When a Ga vacancy near the interface of pseudomorphic Al0.5Ga0.5N on GaN(0001) (6.2 Å into the GaN from interface 1, the Ga face, (0001), of GaN against Al0.5Ga0.5N, at a site bonded to 4 N) is calculated with HSE06 (remark: one site in one model; this method missed its lab check), the isotropic 14N hyperfine parameter at the most spin-polarized atom in charge state 0 is 12.3 MHz.
When the V_Ga-H complex near the interface of Al2O3 on GaN(0001) (at a depth of 3.4 Å in GaN, measured from interface 1 between its Ga face (0001) and Al2O3) is calculated with HSE06 (remark: one site in one model; the defect moves or rebonds away from this site; this method missed its lab check), the isotropic 14N hyperfine parameter at the most spin-polarized atom in charge state +5 is 91.3 MHz.